| Compound | Symmetry | System | Method | Remark | Result |
|---|---|---|---|---|---|
| amorphous In-Ga-Zn-O (In:Ga:Zn = 1:1:2) | - | O atom (bonded to 1 In, 1 Ga and 1 Zn; 2.82 Å from the defect) at an O vacancy (charge 0; the missing O was bonded to 2 In and 2 Zn; nearest metals Zn at 1.7 Å, In at 1.7 Å, In at 2.3 Å, Zn at 3.0 Å and Ga at 3.5 Å) | r2SCAN | such values missed their lab check; a learned potential made the glass; the structure isn't a minimum in HSE06 | quadrupole coupling C_Q of ¹⁷O 4.31 MHz; field-gradient asymmetry η 0.23 |
| M-phase (P21/c) ZrO2 (001) film with 4 layers of metal ions and vacuum on both sides | - | 27 Å² surface cell, 2 H2O added to each of the top and bottom faces | HSE06 on r2SCAN+rVV10 geometries | this method missed its lab check; sensitive to the arrangement of H; the k-mesh can miss a band edge | ionisation energy (from the bulk band edge, mean of both faces) 7.10 eV |
| gaseous AsH(NH2) | - | name: amidohydridoarsenic | ωB97M-V//ωB97X-D3(BJ) | - | As 4p share of the extra electron's orbital in the relaxed anion 97 %; root-mean-square radius of the extra electron's orbital in the relaxed anion 1.8 Å |
| wz-AlN:Mg,Ta with 16.7% Mg and 8.33% Ta as percentages of all cation sites | - | (0001) thin film under +3% biaxial strain, one quasirandom Al36Mg8Ta4N48 supercell | r2SCAN+rVV10 | this method missed its lab check | electromechanical coupling kt² 27.2 % |
| orthorhombic Hf0.5Zr0.5O2 MIM structure (W(001) electrodes, O excess of 6.0 atoms/nm²) | - | added Cl atom (bonded to 2 W at 2.44 to 2.50 Å and 1 Zr at 2.49 Å; 1.5 Å into the orthorhombic Hf0.5Zr0.5O2 from the electrode's outer plane that the polarization points towards) at Cl on O's site (1.5 Å into the orthorhombic Hf0.5Zr0.5O2 from the electrode's outer plane that the polarization points towards) in a stack | PBEsol ΔSCF on r2SCAN geometries | atoms' shifts narrowly missed their lab check; one small model of the interface; the stack has a lower, rebuilt form; includes a wider rearrangement of the stack; the oxide's binding energies are probably too high | core-level Cl 2p3/2 binding energy (from the Fermi level, calibrated to one measured line) 199.67 eV |
| gas-phase reaction Hf(NMe2)(OiPr)3 → Hf(NMe2)(OiPr)2 + OiPr | - | - | PBE0-D3(BJ) | - | Hf-O distance to the leaving ligand in the reactant 1.929 Å; total Wiberg-Mayer bond order to the leaving ligand 0.96; relaxed force constant of the bond that breaks 341 N/m; Bader charge on the leaving ligand in the reactant -0.67 e; electronic dissociation energy to unrelaxed fragments 518 kJ/mol |
| α-cristobalite SiO2(101) with 4.9 single silanols per nm², after adsorbing 2.5 HCl per nm² | - | 1.63 nm² cell | r2SCAN+rVV10 | from a provisional projection | mean ICOHP of the intact back bonds to O before the modification (surface Si bonded to 1 Cl of the added atoms) -9.00 eV; mean ICOHP of the intact back bonds to O after the modification (surface Si bonded to 1 Cl of the added atoms) -8.93 eV |
| reaction AlH* → Al* + H* on Al-terminated γ-TiAl(110) | - | - | r2SCAN+rVV10//rev-vdW-DF2 | the same calculation in rev-vdW-DF2 missed its lab check; the slab's lower magnetic state isn't used | activation barrier from the adsorbed reactant 1.08 eV |
| FSG (SiOF) with 7 at.% F (modeled as Si36F8O68) | - | one triplet O2 molecule, at the bottleneck of one simulation cell, in a ring of 9 Si and 9 O, centered 1.72 Å from the nearest atom of the unperturbed glass, shortest contact O–F 2.45 Å | PBE0-D3(BJ) on r2SCAN+rVV10 geometries | not checked against measurements; the glass is a bond-switching model; the search can miss sites where the gas takes an electron or reacts | barrier to permeation (highest point of the easiest path through the glass, relative to the free gas) 0.89 eV; barrier to diffusion (highest point of the easiest path through the glass, relative to the lowest site) 1.10 eV |
| SiHCl* → SiH* + Cl* on Cu(111) | - | - | r2SCAN+rVV10//rev-vdW-DF2 | not checked against measurements | reaction energy (each species adsorbed separately) -0.31 eV |
| free-standing monolayer 1H-MoS2 with two S vacancies, one in each face and as close as they can be, at 4% biaxial tension | - | 2D periodic supercell with 79 atoms | HSE06+rVV10 on r2SCAN+rVV10 geometries | - | highest filled level relative to the vacuum -6.15 eV; lowest empty level relative to the vacuum -5.05 eV |
| tetragonal (P42/nmc) ZrO2 with Gd on 6.25% of the cation sites and F on 3.12% of the anion sites | - | stress-free, one quasi-random Zr30Gd2O62F2 cell | r2SCAN+rVV10 | - | effective coordination number of Gd 7.7; mean bond length of Gd 2.336 Å; effective coordination number of Zr 6.6; mean bond length of Zr 2.153 Å; effective coordination number of O 3.3; mean bond length of O 2.160 Å |
| a Si dangling bond (backed by three O) with added NH2 near the interface of SiO2 on Si(001) | - | 3.1 Å into the amorphous SiO2 from interface 1 | HISS | one site in one model; the site was built around H, so may be tight; a lower structure may be missing; not checked against measurements | binding energy (positive if bound) relative to a free NH2 radical (charge 0 before and after) 5.37 eV; binding energy (positive if bound) relative to a free NH2 radical (Fermi level at the VBM of Si) 4.94 eV; binding energy (positive if bound) relative to a free NH2 radical (Fermi level at mid-gap of Si) 5.37 eV; binding energy (positive if bound) relative to a free NH2 radical (Fermi level at the CBM of Si) 5.37 eV |
| tetragonal Co2CaSi2 | No. 139 | - | RPBE + Boltzmann transport | the same calculation in r2SCAN missed its lab check | phonon-limited resistivity at 673 K (along a) 38.6 μΩ cm; phonon-limited resistivity at 673 K (along c) 24.8 μΩ cm; phonon-limited resistivity at 673 K (averaged over directions) 32.5 μΩ cm |
| rhombohedral HfO2 (111) slab model (space group R3, No. 146, 5 cation layers, no substrate) | - | indexed on a 5.1 × 5.1 × 5.1 Å cell, with 2 H2O taken up on each face per 44 Å² cell, faces named by its polarization as cut | PBEsol on r2SCAN+rVV10 geometries | not checked against measurements; the film left that phase as it relaxed, and what it became depends on the search | excess energy per surface area (mean of both faces, relative to the crystal and free H2O at 0 K) -0.018 J/m²; energy relative to the bulk monoclinic (P21/c) phase and free H2O at 0 K 187.5 meV per cation |
| otherwise hydrogen-covered (000-1) face of 4H-SiC with bilayer steps | - | reaction C2H4(g) → C2H4* (addition to dangling bonds; one C atom bonds to each site) at an atom of a step's edge and the lower terrace's nearest (bare Si and bare C), surface cell area 2.62 nm² | RPBE//r2SCAN+rVV10 | not checked against measurements | reaction energy (from the separated reactants to the product) -2.66 eV |
| Al(ads) on Al3Ti(110) with Al termination | - | 1.4 nm² surface supercell | RPBE//rev-vdW-DF2 | not checked against measurements | mean formation energy per adsorbate (0.7 per nm², against Al(s)) 0.03 eV; mean formation energy per adsorbate (2.1 per nm², against Al(s)) 0.00 eV; mean formation energy per adsorbate (4.3 per nm², against Al(s)) -0.01 eV; mean formation energy per adsorbate (6.4 per nm², against Al(s)) 0.00 eV; mean formation energy per adsorbate (17.1 per nm², against Al(s)) -0.01 eV |
| Si(100)-(2×1), with one H on each dimer atom | - | band of the antisymmetric C-H stretch of CH3 bonded to C (6 modes per cell) at the reacting site after the step Si-H* + Hf(NEtMe)4 → Si-Hf(NEtMe)3* + HNEtMe, 1.2 nm² cell | rev-vdW-DF2 | the product may have lower forms | mean length of the stretching bonds 1.102 Å |
| aqueous acid attack by H3O⁺ on cluster-modeled SiO2 (SiF3-OSi(OH)F2) with hydrolytic Si-O bond rupture | - | 3 extra explicit H2O, [etchant] = 1 M, associative pathway | ωB97M-V/SMD//B3LYP-D4 | this method missed its lab check; probably too high, as the hydronium must stay beside the bond | electronic energy of the reactant complex relative to the separated reactants -38.4 kJ/mol; electronic energy of the first transition state relative to the separated reactants (Si-O forms) -29.7 kJ/mol; electronic energy of the intermediate relative to the separated reactants (adduct) -44.7 kJ/mol; electronic energy of the second transition state relative to the separated reactants (Si-O breaks and 2 H transfers) 11.7 kJ/mol; electronic energy of the product complex relative to the separated reactants -22.0 kJ/mol |
| cubic GaAs | No. 216 | Mg substituting for Ga at the Ga core of a 30° Shockley partial, Burgers vector 1/6⟨112⟩, line along ⟨110⟩, glide plane (111), core structure: glide set, with its core atoms paired along the line, one defect per 16.0 Å of line | r2SCAN | - | distance from Mg to its nearest atom (at the core, charge -1) 2.56 Å; Löwdin charge of Mg (at the core, charge -1) 1.43 e; distance of its best site from the core's centre (charge -1) 3.3 Å; excess Voronoi volume of its best site in the clean core (charge -1) 5.0 % |
| reaction Ir(cyclo[C(CHCH3)CHCHCHCH])(cod)* → Ir(cod)* + cyclo[C(CHCH3)CHCHCHCH]* on Al/Ir-terminated IrAl(110) | - | cod: 1,5-cyclooctadiene | rev-vdW-DF2 | this method puts whole depositions too far uphill | reaction energy (each species adsorbed separately) -0.98 eV |
| the first transition state in the aqueous cleavage of the Si-Si bond of SiH2(SiH3)-SiH3 (a cluster model of silicon) by HF2⁻ with NH4⁺ | - | 3 further explicit waters, etchant at 1 mol/L, its parts already together, associative path; at this point: Si-F forms and 2 H transfers | ωB97M-V/SMD//B3LYP-D4 | - | Si-Si Wiberg bond order (bond to the leaving group) 0.87; intrinsic atomic orbital charge on the central Si 0.43 e; intrinsic atomic orbital charge on the leaving Si 0.23 e; Si-F Wiberg bond order (forming bond) 0.21 |
| tetragonal Al2Cu | No. 140 | migration of the He interstitial, slowest axis, ∥ (001) plane | PBEsol + harmonic transition-state theory on rescaled r2SCAN geometries and vibrations | not checked against measurements; most of the impurity would be trapped at vacancies, so a measured diffusivity would be lower | log10 of the diffusivity in m²/s (100 °C) -18.8; log10 of the diffusivity in m²/s (400 °C) -13.2; log10 of the diffusivity in m²/s (800 °C) -10.5; activation energy of diffusion (Arrhenius slope at 400 °C) 0.94 eV; log10 of the diffusion prefactor D0 in m²/s (400 °C) -6.1 |
| pseudomorphic Pd on bare TiC(100) | - | - | RPBE | the same calculation in r2SCAN+rVV10 missed its lab check on wetting; this method wrongly makes the bulk metal magnetic | energy per atom to add monolayer 1 from the unstrained bulk metal (negative if it wets) 0.05 eV; energy per atom to add monolayer 2 from the unstrained bulk metal -0.03 eV; energy per atom to add monolayer 3 from the unstrained bulk metal 0.04 eV; change in surface energy from the first monolayer, against the bulk metal 0.09 J/m² |